DFT results

1. AgAl in P2/m, (1 0 0) surface plane, 3.7 Å thick: PBEsol+D3(BJ) work function 4.04 eV
2. NiAs-type SnCu in P63/mmc, (10-10) surface, 7.1 Å film: r2SCAN work function 4.31 eV
3. AlN, Ge at the Al position in a sheet, 1 of 16 replaced: LDA (remark: doubtful: the k-mesh, or the interpolation on it, may be too coarse) work function 2.69 eV
4. hexagonal Pt2Si, (10-10) surface plane, 22.5 Å thick: PBEsol work function 5.23 eV; vs experiment: Pt2Si (I4/mmm): work function 5.6 eV (approximate mid-value of reported values)
5. B20 RuGe in P213, (001) surface, 7.2 Å film: PBEsol work function 4.71 eV
6. Bi-I, (11-20) surface plane, 4.6 Å thick: PBE work function 4.04 eV; vs experiment: Bi (R-3m): work function 4.25 eV (photoelectric)
7. Ti2Ag in I4/mmm, (1 1 0) surface plane, 8.1 Å thick: r2SCAN work function 3.86 eV
8. NbO in Pm-3m, (110) surface, 13.8 Å film: r2SCAN work function 3.21 eV
9. CrMoCN in P3m1, (11-20) surface plane, 5.6 Å thick: PBE (remark: doubtful) work function 4.21 eV
10. Mn3Ir in P6_3/mmc, (0001) surface plane, 4.0 Å thick: r2SCAN (remark: doubtful) work function 5.10 eV
11. face-centered cubic Pt, (0 0 1) surface plane, 5.9 Å thick: PBE+SOC work function 5.55 eV; vs experiment: Pt (Fm-3m): work function 5.7 eV
12. TiAl in P-6m2, (11-20) surface, 5.8 Å film: PBEsol work function 3.10 eV
13. NiCo2Si6 in P-3m1, (11-20) surface plane, 7.5 Å thick: r2SCAN work function 5.09 eV
14. alpha-Hf, (10-10) surface plane, 13.7 Å thick: PBE work function 3.92 eV; vs experiment: Hf (P63/mmc): work function 3.6 eV (Richardson value, thermionic emission)
15. TiIrSi2 in P2_1/m, (0 1 0) surface plane, 8.0 Å thick: r2SCAN work function 4.86 eV
16. delta′-NbN in P6_3/mmc, (10-10) surface plane, 7.7 Å thick: PBE work function 3.62 eV; vs experiment: NbN (phase not stated): work function 3.92 eV
17. Hf2CO in R-3m, (10-10) surface, 4.7 Å film: r2SCAN work function 3.78 eV
18. PtZnAl4, (100) thin film, thickness ≈ 9 Å, Tl substituted for the outermost Al: LDA work function 4.31 eV
19. TiTaC2 in R-3m, (11-20) surface plane, 6.2 Å thick: PBEsol work function 4.05 eV
20. WCoAl in P3_112, (0001) surface plane, 8.5 Å thick: LDA work function 4.80 eV
21. Y3Al2 in P4_2/mnm, (1 0 0) surface plane, 8.2 Å thick: r2SCAN work function 3.29 eV
22. WMoSi4 in P4/mmm, (1 1 0) surface plane, 9.0 Å thick: PW91 work function 4.29 eV
23. Au in Fm-3m, (111) surface, 7.1 Å film: PBE+D4 work function 5.21 eV; vs experiment: work function 5.3 eV (single crystal, (111) face)
24. FeB-type HfSi in Pnma, (1 0 0) surface plane, 10.3 Å thick: RPBE work function 2.21 eV